Calculated properties

When aqueous HF attack breaking the Si-O bond of Si(CH2NH2)(OH)2-OSiH3 (cluster model of a low-k dielectric film or a silane monolayer) (explicit solvation by 3 further H2O, 1 mol dm⁻³ etchant, by an associative mechanism) is calculated with ωB97M-V/SMD//B3LYP-D4 (remark: this method missed its lab check), the electronic energy of TS2 (Si-O bond cleavage) relative to the separated reactants is -61.3 kJ/mol and the relative electronic energy of the product complex (separated reactants set to zero) is -74.0 kJ/mol.

We ran HSE06 hybrid DFT on a nitrogen-for-oxygen substitution next to a gallium-for-magnesium substitution in rock-salt magnesium oxide (charge -1, spin 1/2, about C4v symmetry, nucleus: O with 5 Mg at 2.02 to 2.11 Å and 1 Ga at 2.22 Å, 2.22 Å from the atom with the most spin, mean of 4 alike) (remark: this charge is never the stable one) and found that its p contribution to the site's PAW-sphere spin magnetisation is 0.040 electrons.

When a Zn atom (bonded to 3 O and 1 H; to 4 O without the defect; 1.72 Å from the defect) at interstitial H (charge -1; as H on metal; nearest metals Zn at 1.7 Å, Zn at 1.7 Å, Zn at 2.1 Å, Zn at 2.6 Å and In at 3.1 Å) in non-crystalline In-Zn oxide of metal composition In:Zn = 1:5 is calculated with HSE06 on r2SCAN geometries (remark: such values missed their lab check; a learned potential made the glass; usually not the lowest form at this charge), the ⁶⁷Zn C_Q is 20.5 MHz.

We ran LAK on r2SCAN geometries on an O atom (bonded to 2 Ga and 1 Zn; 2.67 Å from the defect) at an O vacancy (charge +2; the missing O was bonded to 1 Ga and 2 Zn; nearest metals Ga at 2.3 Å, Zn at 2.4 Å, Zn at 2.9 Å, Ga at 2.9 Å and Ga at 3.1 Å) in amorphous Ga-Zn oxide (Ga:Zn = 1:1) (remark: such values missed their lab check; a learned potential made the glass) and found that its ¹⁷O quadrupole coupling C_Q (eQV_zz/h) is 6.53 MHz.

When an O atom (neighbours In at 2.07 Å (which has 5 O), In at 2.16 Å (5 O), In at 2.17 Å (5 O), In at 2.30 Å (5 O)) in amorphous In-Ga-Zn-O (In:Ga:Zn = 3:2:1) (defect-free, melt-quenched sample 6) is calculated with HSE06 ΔSCF on r2SCAN geometries (remark: not checked against measurements; a learned potential made the glass), the O 1s core-level shift (CLS) from the mean O binding energy in the pristine film is 0.12 eV.

When gaseous SeCl(NHtBu) (name: (tert-butylamido)chloroselenium) is calculated with G0W0@ωB97X-D3(BJ)//ωB97X-D3(BJ), the electron binding energy of occupied level 13, numbered downward from the highest with degenerate levels taken together is 16.6 eV and the electron binding energy of occupied level 14, numbered downward from the highest with degenerate levels taken together is 18.8 eV.

We ran PBEsol ΔSCF on r2SCAN+rVV10 geometries on an O atom (bonded to C; O-C 1.15 Å; one of 2 alike) of intact adsorbed Mo(CO)6 on bare C54-TiSi2(001) (coverage 0.64 per nm²) (remark: its lab check passed, but had no case like this; the thin slab distorts; the surface is metastable, as it has a lower form; at best metastable, as a reacted form is lower; a charge-transfer final state, so the main line may lie higher) and found that its O 1s core-level binding energy relative to EF (calibrated against one experimental peak) is 532.74 eV.

We ran r2SCAN ΔSCF on r2SCAN+rVV10 geometries on a surface Si atom (bonded to 3 Ge, and to Al of the adsorbate; level with the adsorbate-free surface's top heavy atom) beside the adsorbed product of the step Si-H* + AlMe3 → Si-AlMe2* + CH4 on Si0.5Ge0.5(100)-(2×1):H with one H per dimer atom (surface coverage 0.82 nm⁻²) (remark: its lab check passed, but had no case like this; one random arrangement of the alloy; the product may have lower forms) and found that its Si 2p3/2 binding energy (referenced to the vacuum level of the adsorbate-free surface, calibrated to one measured line) is 103.68 eV, its EB(Si 2p3/2) − EB(substrate Si 2p3/2) is -0.28 eV, its initial-state part of BE(Si 2p3/2) − BE(substrate Si 2p3/2) is -0.32 eV and its ΔBE_final(Si 2p3/2) vs. substrate peak is 0.04 eV.

When the post-reactive complex for YCl3 + AlI3 → YCl2I + AlClI2 (ligand exchange, gas phase) (S = 0) is calculated with ωB97X-D3(BJ), the distance between the Y and Cl atoms whose bond is broken in the reaction is 2.83 Å, the Y–Cl Mayer BO (bond cleaved in the reaction) is 0.35, the distance between the Al and I atoms whose bond is broken in the reaction is 5.22 Å, the Al–I Mayer BO (bond cleaved in the reaction) is 0.00, the Y–I distance (bond formed in the reaction) is 2.76 Å and the bond order (Mayer) of the Y–I bond formed on going from reactants to products is 1.12.

We ran harmonic transition-state theory on rev-vdW-DF2 on the reaction HCOOH* → HCOO* + H* on Ru(0001) precovered with 5.9 Cl per nm² (1.02 nm² cell) (remark: this method missed its lab check on clean surfaces' barriers; any barrier to entering the layer is left out) and found that its log10 of the unblocked reaction probability per gas-surface encounter at 300 °C (no blocking by the layer) is 0.0.

We ran DFT (PBEsol) on non-polar orthorhombic (Pbcn) HfO2 with Sr on 6.25% of the cation sites and compensating vacancies on 3.12% of the O sites, with the dopants filling adjacent cation planes in turn, normal to the polar phase's c axis (Hf30Sr2O62 supercell, zero stress) (remark: not checked against measurements) and found that its pseudocubic lattice parameter, shortest axis is 4.943 Å, its second-longest pseudocubic lattice parameter is 5.218 Å and its pseudocubic long-axis length is 5.668 Å.

When a substitutional gadolinium dopant in cubic diamond (carbon) (charge state q = 0, spin S = 1/2, defect density 1×10²⁰ cm⁻³) is calculated with r2SCAN + T-matrix and Boltzmann transport (remark: this method missed its lab check; leaves out scattering by the defect's spin or reorientation; the force constants are rough; its structure depends on the supercell's size), the mode-averaged phonon-defect scattering rate at 4 THz with only the interatomic force constants (IFCs) perturbed is 17 ns⁻¹, the mode-averaged phonon-defect scattering rate at 6 THz with only the interatomic force constants (IFCs) perturbed is 610 ns⁻¹, the mode-averaged phonon-defect scattering rate at 8 THz with only the interatomic force constants (IFCs) perturbed is 270 ns⁻¹, the mode-averaged phonon-defect scattering rate at 12 THz with only the interatomic force constants (IFCs) perturbed is 230 ns⁻¹, the mode-averaged phonon-defect scattering rate at 16 THz with only the interatomic force constants (IFCs) perturbed is 190 ns⁻¹ and the mode-averaged phonon-defect scattering rate at 24 THz with only the interatomic force constants (IFCs) perturbed is 150 ns⁻¹.

We ran r2SCAN meta-GGA on diffusion of the pair of substitutional Cl and a vacancy on Al sites along the coincidence interface of Al3Sc(111) with N-terminated WC-type TaN(0001) (domain-matched at 1:4 surface unit cells, 0° twist, TaN carrying strains of -1.6% and -1.6%) (remark: this method missed its lab check; an idealized interface) and found that its defect segregation energy, E_seg, from the Al3Sc bulk to the boundary (negative for attraction) is -1.22 eV.

When the [1-12]-oriented step edge on the (110) face of cubic Rh (rhodium) (space group Fm-3m, cubic) (vicinal (7 5 -1), 6.5 Å terraces, step height 1 ML, no reconstruction, Rh site with CN = 7 for r_cut = 3.20 Å) is calculated with DFT (PBEsol), the outward relaxation perpendicular to the vicinal surface relative to the bulk-terminated position is -0.12 Å, the average bond length change relative to bulk is -2.3 % and the occupied d-band center relative to the Fermi level is -2.41 eV.

When interstitial sulfur diffusion in rutile tin dioxide (path: the lowest for long-range travel along one line, charge +2) is calculated with HSE06 hybrid DFT (remark: a rival form or path lies close; not checked against measurements), the ΔVm (> 0 if the migration barrier rises under compression) is -3.7 Å3, the rate of change of the diffusion barrier with equibiaxial tensile strain in the (001) plane is -24 meV/%, the minimum strain derivative of the migration barrier over orientations, uniaxial stress along [100] (tensile strain positive) is -50 meV/% and the max. dE_m/dε over orientations (uniaxial stress ∥ [100], tensile ε > 0) is 40 meV/%.

We ran DD-PBE0 on HSE06 geometries on Mn on Ti's site in tetragonal SrTiO3 (space group I4/mcm) (charge 0, spin 3/2, about C1 symmetry, nucleus: Mn with 6 O at 1.86 to 1.96 Å, part of the defect and with the most spin) (remark: some of the distortion may be the host's own; its structure isn't quite that of the measured centre) and found that its net spin within the atom's Voronoi cell is 2.810 electrons.

We ran LAK on r2SCAN geometries on an In atom (with a share of the trapped electrons; neighbours O at 2.07, 2.10, 2.17 and 2.27 Å; nearest metal In at 2.78 Å; 2.5 Å from the defect) at interstitial H (charge -1; as a hydroxyl; nearest metals In at 2.5 Å, In at 2.6 Å, In at 2.7 Å, In at 2.9 Å and In at 3.0 Å) in In2O3 in the amorphous phase (remark: such values missed their lab check, which had only other elements; a learned potential made the glass; it may ionize in a larger cell; metals trap two of the electrons, and in HSE06 such forms are almost never as stable as charge +1) and found that its ¹¹⁵In NMR quadrupolar coupling parameter C_Q is 128 MHz and its ηQ is 0.75.

When the protonolysis reaction BCl2OCH3(g) + CH3OH(g) → BCl(OCH3)2(g) + HCl(g) is calculated with ωB97X-D3(BJ), the ΔS of reaction at 1 bar and 298 K is -22.9 J/(mol K) and the ZPE correction to ΔH_rxn is -6.9 kJ/mol.

We ran RPBE on rescaled r2SCAN geometries on the Cu_Al-O_i pair in cubic Al (aluminum) (space group Fm-3m, cubic) (supercell with 108 lattice sites) (remark: not checked against measurements; may not be converged with the k-mesh; only an order of magnitude, with no vibrational entropy) and found that its base-10 logarithm of the mass-action constant for pair formation at 100 °C (dilute solution, concentrations per host atom) is 1.5 and its base-10 logarithm of the mass-action constant for pair formation at 400 °C (dilute solution, concentrations per host atom) is 1.4.

We ran r2SCAN+rVV10 on aniline adsorbed on a free monolayer of MoSe2 (molecular adsorption, coverage 0.66 nm⁻²) and found that its adsorption-induced deformation energy of the surface is 0.00 eV, its adsorbate strain energy (distortion/interaction analysis) is 0.00 eV, its interaction energy of the deformed adsorbate and surface is -0.63 eV and its nonlocal correlation contribution to the adsorption energy (dispersion) is -0.40 eV.

When the reaction AlH(CH3)2* → AlH(CH3)* + CH3* on Al/Rh-terminated RhAl(110) precovered with 3.0 CH2CHCH2 per nm² (1.01 nm² cell) is calculated with harmonic transition-state theory on r2SCAN+rVV10//rev-vdW-DF2 (remark: the same calculation in rev-vdW-DF2 missed its lab check on clean surfaces' barriers; the saddle has no imaginary mode on a rigid slab), the log10 of the rate constant of the forward reaction in s⁻¹ at 200 °C is 2.4, the log10 of the rate constant of the forward reaction in s⁻¹ at 300 °C is 4.1, the log10 of the rate constant of the forward reaction in s⁻¹ at 400 °C is 5.4, the log10 kb (s⁻¹ per site, unit coverages) at 300 °C is 3.6 and the log10 of the unblocked reaction probability per gas-surface encounter at 300 °C (no blocking by the layer) is 0.0.

We ran HSE06 hybrid DFT on Nb on Zr's site next to Sr on Zr's site in monoclinic ZrO2 (space group P21/c) (charge -2, spin 1/2, about C1 symmetry, nucleus: O with 1 Nb at 2.04 Å and 2 Zr at 2.08 to 2.14 Å, 2.04 Å from the atom with the most spin) and found that its ¹⁷O A-tensor eigenvalue of smallest magnitude is -3.94 MHz, its principal component of A(¹⁷O) with the second-largest magnitude is 6.07 MHz, its largest-magnitude principal value of the ¹⁷O hyperfine tensor is 7.78 MHz and its core-polarization contribution to the ¹⁷O isotropic hyperfine coupling constant is 1.08 MHz.

When Mg-substituted polar orthorhombic Hf0.5Zr0.5O2 with Mg on 6.25% of cation sites and 3.12% of the O sites vacant to compensate it ((111) film, in-plane biaxial strain -2%, a single quasi-random Hf15Zr15Mg2O62 configuration) is calculated with r2SCAN+rVV10, the average Born effective charge of Mg is 2.28 e, the average Born effective charge of Hf is 5.17 e, the average Born effective charge of Zr is 5.28 e and the average Born effective charge of O is -2.60 e.

We ran r2SCAN+rVV10 on rev-vdW-DF2 geometries on an ordered monolayer of the thiol C6H5F9S (R-SH → RS* + ½ H2, R = 1H,1H,2H,2H-perfluorohexyl) on bare NiAl(110) (2.47 molecules per nm², 2 per cell) (remark: this kind of calculation missed its lab check; such changes were mostly too negative) and found that its ΔWF upon coating is -0.17 eV.